Computed values

At the r2SCAN+rVV10 level, La2InTe in No. 47 shows a real part of the dielectric constant at a wavelength of 633 nm of 0.79 and an imaginary part of the relative permittivity at 633 nm of 9.5.
At the r2SCAN+rVV10 level, La8Te4SeS3 in No. 166 shows a real part of the dielectric constant at a wavelength of 633 nm of -0.90 and an imaginary part of the relative permittivity at 633 nm of 2.9.
At the r2SCAN level, BaAlGe in No. 194 shows a real part of the dielectric constant at a wavelength of 633 nm of 12 and an imaginary part of the relative permittivity at 633 nm of 14.
At the r2SCAN level, SrMgZn17 in R3m shows a real part of the dielectric constant at a wavelength of 633 nm of -22 and an imaginary part of the relative permittivity at 633 nm of 35.
According to r2SCAN, PdAu5Zn4 in No. 123 has a real part of the dielectric constant at a wavelength of 633 nm of -16 and an imaginary part of the relative permittivity at 633 nm of 11.
According to r2SCAN, Zr4NiGa in I422 has a real part of the dielectric constant at a wavelength of 633 nm of -5.3 and an imaginary part of the relative permittivity at 633 nm of 17.
According to r2SCAN, Sc3Mo2Si3 in No. 193 has a real part of the dielectric constant at a wavelength of 633 nm of 0.39 and an imaginary part of the relative permittivity at 633 nm of 22.
According to r2SCAN+rVV10, Ag4AuTe5 in No. 87 has a real part of the dielectric constant at a wavelength of 633 nm of -8.3 and an imaginary part of the relative permittivity at 633 nm of 3.5.
At the r2SCAN+rVV10 level, Ba2PtP2 in No. 12 shows a real part of the dielectric constant at a wavelength of 633 nm of 4.1 and an imaginary part of the relative permittivity at 633 nm of 7.9.
According to r2SCAN, RuRhGaSn in No. 216 has a real part of the dielectric constant at a wavelength of 633 nm of 6.4 and an imaginary part of the relative permittivity at 633 nm of 20.
At the r2SCAN level, PuNi3-type YIr3 shows a real part of the dielectric constant at a wavelength of 633 nm of -9.5 and an imaginary part of the relative permittivity at 633 nm of 30.
According to r2SCAN, TiW in Pmmn has a real part of the dielectric constant at a wavelength of 633 nm of -0.20 and an imaginary part of the relative permittivity at 633 nm of 23.